Computed values

LuZrN2 (10-14) surface (R-3m) by r2SCAN -> adsorption energy of whole H2O in r2SCAN -0.72 eV
Pd7Te (Fm-3m), (111) surface by r2SCAN -> adsorption energy of whole H2O in r2SCAN -0.43 eV